{"compound": "amorphous SiO2 with a surface OH density of 4.1 nm⁻²", "system": "C atom (in a molecule with no bond to the surface; bonded to 3 H and Hf; C-Hf 2.27 Å) of intact adsorbed HfCp2Me2, coverage 0.69 per nm²", "method": "r²SCAN ΔSCF on r²SCAN+rVV10 geometries", "remark": "not checked against measurements; one small patch, and a learned potential made the glass; the surface is metastable, as it has a lower form", "core-level C 1s binding-energy shift (relative to C bonded to 3 H and Hf in gaseous HfCp2Me2) [eV]": 0.17, "initial-state part of the C 1s shift (relative to C bonded to 3 H and Hf in gaseous HfCp2Me2) [eV]": 0.75, "final-state (screening) part of the C 1s shift (relative to C bonded to 3 H and Hf in gaseous HfCp2Me2) [eV]": -0.58}
{"compound": "bare GaN(10-10)", "system": "C atom (in CH3; bonded to 3 H, and to Ga of the surface) of reacted InMe3 (split into CH3In (on Ga and N), CH3 (on N) and CH3 (on Ga)), coverage 1.01 per nm²", "method": "PBEsol ΔSCF on r²SCAN+rVV10 geometries", "remark": "not checked against measurements; other products may be lower", "C 1s binding energy shift with respect to C bound to 3 H and one In in gaseous trimethylindium [eV]": -1.10}
{"compound": "clean Cu(111)", "system": "C atom (in C4H13AlN; bonded to 3 H and C) of reacted AlH3(NEtMe2) (split into C4H13AlN (on Cu) and H (on Cu)), coverage 1.14 per nm²", "method": "RPBE ΔSCF on r²SCAN+rVV10 geometries", "remark": "not checked against measurements; other products may be lower; the hole is probably overscreened in this small cell", "core-level C 1s binding-energy shift (relative to C bonded to 3 H and C in gaseous AlH3(NEtMe2), after adding the adsorbate-free surface's work function) [eV]": -0.86}
{"compound": "bare Si(100) p(2×2) surface with tilted dimers", "system": "C atom (in C2H5; bonded to 2 H and C, and to Si of the surface) of reacted GaEt3 (split into C4H10Ga (on Si) and C2H5 (on Si)), coverage 0.85 per nm²", "method": "r²SCAN ΔSCF on r²SCAN+rVV10 geometries", "remark": "not checked against measurements; other products may be lower", "core-level C 1s binding-energy shift (relative to C bonded to 2 H, C and Ga in gaseous GaEt3) [eV]": -0.27, "initial-state part of the C 1s shift (relative to C bonded to 2 H, C and Ga in gaseous GaEt3) [eV]": 1.37, "final-state (screening) part of the C 1s shift (relative to C bonded to 2 H, C and Ga in gaseous GaEt3) [eV]": -1.64}
{"compound": "bare Co(0001)", "system": "C atom (bonded to 3 H and Si; one of 3 alike) of intact adsorbed SiMe3(NMe2), coverage 1.19 per nm²", "method": "PBEsol ΔSCF on r²SCAN+rVV10 geometries", "remark": "not checked against measurements; the hole is probably overscreened in this small cell", "C 1s core-level shift vs. C bound to 3 H and Si in gas-phase DMATMS after adding the work function of the adsorbate-free surface [eV]": -0.63}
{"compound": "hydroxylated monoclinic HfO2(-111) surface (2.3 terminal OH/nm², 2.3 bridging OH/nm²)", "system": "C atom (in C6H15HfN2; bonded to 3 H and C; C-C 1.53 Å) of the adsorbed product of the step O-Hf(NEtMe)3* → O-Hf(NEtMe)(NMeCHMe)* + HNEtMe (earlier: Hf(NEtMe)4 binds at O-H and loses NEtMe as HNEtMe), coverage 0.76 per nm²", "method": "r²SCAN ΔSCF on r²SCAN+rVV10 geometries", "remark": "not checked against measurements; the product may have lower forms", "C 1s binding energy shift relative to C bonded to 3 H and one C in gas-phase Hf(NEtMe)4 [eV]": 0.33, "initial-state part of the C 1s shift (relative to C bonded to 3 H and C in gaseous Hf(NEtMe)4) [eV]": 1.30, "final-state (screening) part of the C 1s shift (relative to C bonded to 3 H and C in gaseous Hf(NEtMe)4) [eV]": -0.97}
{"compound": "clean (100) surface of TiN", "system": "C atom (in C3H9Si; bonded to 3 H and Si; one of 2 alike) of reacted SiMe3Cl (split into C3H9Si (on N and Ti) and Cl (on Ti)), coverage 0.86 per nm²", "method": "r²SCAN ΔSCF on r²SCAN+rVV10 geometries", "remark": "not checked against measurements; other products may be lower", "C 1s core-level shift (CLS) referenced to C with 3 H and one Si as neighbors in the free chlorotrimethylsilane molecule, with the adsorbate-free substrate's work function added [eV]": -2.23, "initial-state part of the C 1s shift (relative to C bonded to 3 H and Si in gaseous SiMe3Cl, after adding the adsorbate-free surface's work function) [eV]": -0.21, "final-state (screening) part of the C 1s shift (relative to C bonded to 3 H and Si in gaseous SiMe3Cl, after adding the adsorbate-free surface's work function) [eV]": -2.02}
{"compound": "SiO2 on the polar faces of 4H-SiC", "system": "C atom (bonded to 4 Si at 1.85 to 1.90 Å; 3.2 Å from the defect's centre; 1.4 Å into the 4H-SiC from the interface at the Si face (0001) of 4H-SiC) at Si on C's site (charge 0; 1.1 Å into the 4H-SiC from the interface at the Si face (0001) of 4H-SiC) in a stack", "method": "r²SCAN ΔSCF on HSE06 geometries", "remark": "atoms' shifts narrowly missed their lab check; one small model of the interface", "C 1s XPS chemical shift from the mean binding energy in the defect-free 4H-SiC interior [eV]": -0.07}